1. Mg7YZn5 (Cm), neutral Mg vacancy (next to 6 Mg, 2 Y and 4 Zn), 26-atom cell, from the pure elements: r2SCAN-L (remark: doubtful: it includes the strain energy of another functional's geometry) formation enthalpy 0.83 eV
2. orthorhombic Mo3 S4 Te4 V1 (Imm2), neutral v_S center (next to 3 Mo), pure-element reservoirs, 24-atom supercell: LDA (remark: doubtful: it includes the strain energy of another functional's geometry) formation enthalpy 4.26 eV
3. cubic Mo1 Rh1 Zr2 (Fm3̄m), neutral Mo_Zr center, pure-element reservoirs, 32-atom supercell: r2SCAN-L formation enthalpy 0.63 eV
4. orthorhombic Co1 Si3 Zr1 (Cmmm), neutral V_Si center (site 3 of 3), pure-element reservoirs, 50-atom supercell: HSE06 (remark: doubtful: it includes the strain energy of another functional's geometry) formation enthalpy 2.79 eV